Simulation summary

* c-In2O3, Nb_In, C2 site of the In sublattice, net charge +2, 1x10^20 defects per cm^3, ignoring scattering by free electrons and holes: r2SCAN + T-matrix and Boltzmann transport (remark: this method missed its lab check on dopants that give free carriers; the defect's scattering is probably a little low) lattice thermal conductivity κL at 200 K 20.3 W m-1 K-1, lattice thermal conductivity κL at 400 K 9.10 W m-1 K-1, lattice thermal conductivity κL at 600 K 6.11 W m-1 K-1
* ZnInGaO4 (zinc indium gallium oxide) (R3m), Al_Zn, orientationally averaged, ordered configuration, 1×10²⁰ cm⁻³ defects in the +1 charge state, without scattering by free carriers: PBEsol (partly with r2SCAN force constants) + T-matrix and Boltzmann transport (remark: the same calculation in r2SCAN missed its lab check on dopants that give free carriers; the defect's scattering is probably a little low; the real, disordered material conducts heat much less well) lattice thermal conductivity κL at 200 K 35.5 W m-1 K-1, lattice thermal conductivity κL at 400 K 15.1 W m-1 K-1, lattice thermal conductivity κL at 600 K 9.58 W m-1 K-1
* alpha-Ga2O3 (R-3c), As on Ga's site, neutral, 1e20 defects/cm³, averaged over directions: r2SCAN + T-matrix and Boltzmann transport (remark: this method missed its lab check; may not be converged in the phonon mesh) lattice thermal conductivity κL at 200 K 22.1 W m-1 K-1, lattice thermal conductivity κL at 400 K 10.5 W m-1 K-1, lattice thermal conductivity κL at 600 K 7.03 W m-1 K-1
* AlSb (F-43m): r2SCAN + Boltzmann transport (3- and 4-phonon and isotope scattering) (remark: only informally compared with measurements) lattice thermal conductivity κL at 200 K 104 W m-1 K-1, lattice thermal conductivity κL at 300 K 62.8 W m-1 K-1, lattice thermal conductivity κL at 400 K 43.1 W m-1 K-1, lattice thermal conductivity κL at 600 K 25.2 W m-1 K-1 [experiment: thermal conductivity = 0.6 W/(cm K) (298 K, lattice part)]
* wurtzite AlN, Ta_Al, charge state 0, 2 unpaired spins, defect concentration 1e20 cm⁻³, isotropic average: r2SCAN + T-matrix and Boltzmann transport (remark: this method missed its lab check; leaves out scattering by the defect's spin or reorientation) lattice thermal conductivity κL at 200 K 129 W m-1 K-1, lattice thermal conductivity κL at 400 K 86.9 W m-1 K-1, lattice thermal conductivity κL at 600 K 65.5 W m-1 K-1
* 4H-SiC (P6_3mc), carbon vacancies, 4H structure, h site of the C sublattice, defect charge +2, 1 × 10^20 defects per cm³, scattering by free carriers omitted, mean over directions: PBEsol (partly with r2SCAN force constants) + T-matrix and Boltzmann transport (remark: the same calculation in r2SCAN missed its lab check on dopants that give free carriers; the defect's scattering is probably a little low; from a small supercell, whose images affect the defect strongly; a lower structure may have been missed; this charge state may not be the stable one) lattice thermal conductivity κL at 200 K 281 W m-1 K-1, lattice thermal conductivity κL at 400 K 125 W m-1 K-1, lattice thermal conductivity κL at 600 K 86.0 W m-1 K-1
* sapphire (Al2O3), Co_Al, charge state 0, defect concentration 1×10²⁰ cm⁻³, orientational average: HSE06 (partly with r2SCAN force constants) + T-matrix and Boltzmann transport (remark: the same calculation in r2SCAN missed its lab check) lattice thermal conductivity κL at 200 K 64.7 W m-1 K-1, lattice thermal conductivity κL at 400 K 24.5 W m-1 K-1, lattice thermal conductivity κL at 600 K 15.8 W m-1 K-1
* C (Fd-3m), Fe_i, q = -2, n_def = 1 × 10²⁰ cm⁻³, no scattering by free carriers: PBEsol (partly with r2SCAN force constants) + T-matrix and Boltzmann transport (remark: the same calculation in r2SCAN missed its lab check on dopants that give free carriers; from a small supercell, whose images affect the defect strongly) lattice thermal conductivity κL at 200 K 784 W m-1 K-1, lattice thermal conductivity κL at 400 K 337 W m-1 K-1, lattice thermal conductivity κL at 600 K 292 W m-1 K-1
* ZB GaAs, Mg_Ga, q = -1, n_def = 1 × 10²⁰ cm⁻³, no scattering by free carriers: r2SCAN + T-matrix and Boltzmann transport (remark: this method missed its lab check on dopants that give free carriers; the defect's scattering is probably a little low) lattice thermal conductivity κL at 200 K 45.4 W m-1 K-1, lattice thermal conductivity κL at 400 K 24.1 W m-1 K-1, lattice thermal conductivity κL at 600 K 16.1 W m-1 K-1
* diamond-cubic Ge (Fd-3m), Pt on Ge's site, neutral, 1e20 defects/cm³: PBEsol (partly with r2SCAN force constants) + T-matrix and Boltzmann transport (remark: the same calculation in r2SCAN missed its lab check; rough, as its electronic state depends on the k-points; the host's gap nearly or wholly closes in this functional; rough, as an atom is too loosely held to be harmonic; the force constants are rough) lattice thermal conductivity κL at 200 K 16.4 W m-1 K-1, lattice thermal conductivity κL at 400 K 11.7 W m-1 K-1, lattice thermal conductivity κL at 600 K 9.10 W m-1 K-1
* cubic InP (F-43m), Te_P, q = +1, n_def = 1 × 10²⁰ cm⁻³, no scattering by free carriers: HSE06 (partly with r2SCAN force constants) + T-matrix and Boltzmann transport (remark: the same calculation in r2SCAN missed its lab check on dopants that give free carriers; the defect's scattering is probably a little low) lattice thermal conductivity κL at 200 K 39.4 W m-1 K-1, lattice thermal conductivity κL at 400 K 22.1 W m-1 K-1, lattice thermal conductivity κL at 600 K 15.2 W m-1 K-1
* zincblende AlP (F-43m), Co_Al, q = -1, S = 3/2, without phonon–carrier scattering, n_def = 1×10²⁰ cm⁻³: r2SCAN + T-matrix and Boltzmann transport (remark: this method missed its lab check on dopants that give free carriers; the defect's scattering is probably a little low; leaves out scattering by the defect's spin or reorientation) lattice thermal conductivity κL at 200 K 98.8 W m-1 K-1, lattice thermal conductivity κL at 400 K 50.9 W m-1 K-1, lattice thermal conductivity κL at 600 K 34.5 W m-1 K-1
* rocksalt MgO, Zr_Mg, q = +2, n_def = 1 × 10²⁰ cm⁻³, no scattering by free carriers: HSE06 (partly with r2SCAN force constants) + T-matrix and Boltzmann transport (remark: the same calculation in r2SCAN missed its lab check on dopants that give free carriers; the defect's scattering is probably a little low) lattice thermal conductivity κL at 200 K 58.5 W m-1 K-1, lattice thermal conductivity κL at 400 K 30.8 W m-1 K-1, lattice thermal conductivity κL at 600 K 20.6 W m-1 K-1
* wurtzite GaN, Si_Ga, +1 charge state, 1 × 10²⁰ defects per cm³, excluding scattering by free carriers, isotropic average: PBEsol (partly with r2SCAN force constants) + T-matrix and Boltzmann transport (remark: the same calculation in r2SCAN missed its lab check on dopants that give free carriers; the defect's scattering is probably a little low) lattice thermal conductivity κL at 200 K 249 W m-1 K-1, lattice thermal conductivity κL at 400 K 113 W m-1 K-1, lattice thermal conductivity κL at 600 K 74.6 W m-1 K-1
* zincblende AlAs, S_As, q = +1, n_def = 1 × 10²⁰ cm⁻³, no scattering by free carriers: PBEsol (partly with r2SCAN force constants) + T-matrix and Boltzmann transport (remark: the same calculation in r2SCAN missed its lab check on dopants that give free carriers; the defect's scattering is probably a little low) lattice thermal conductivity κL at 200 K 74.1 W m-1 K-1, lattice thermal conductivity κL at 400 K 36.5 W m-1 K-1, lattice thermal conductivity κL at 600 K 23.5 W m-1 K-1
* beta-Si3N4 (P6_3/m), Y_Si, -1 charge state, 1 × 10²⁰ defects per cm³, excluding scattering by free carriers, isotropic average: r2SCAN + T-matrix and Boltzmann transport (remark: this method missed its lab check on dopants that give free carriers; the defect's scattering is probably a little low; this method makes the pure crystal's conductivity far too high) lattice thermal conductivity κL at 200 K 69.4 W m-1 K-1, lattice thermal conductivity κL at 400 K 45.9 W m-1 K-1, lattice thermal conductivity κL at 600 K 35.4 W m-1 K-1